Computed values

- tetragonal Pd6CrNb (space group No. 123): r2SCAN+SOC magneto-crystalline anisotropy energy density K_MCA 0.21 MJ/m³, magnetic anisotropy energy (MAE) 0.16 meV per magnetic atom
- Rb2TlBaBr5 (space group Cmc21): r2SCAN+rVV10 n(Rb 4p) per atom summed over filled states 6.0, occupied Rb 4p band center relative to the valence band maximum -10.29 eV, n(Tl 6s) per atom summed over filled states 2.0, occupied Tl 6s band center relative to the valence band maximum -3.89 eV, n(Tl 6p) per atom summed over filled states 0.9, n(Ba 5p) per atom summed over filled states 6.0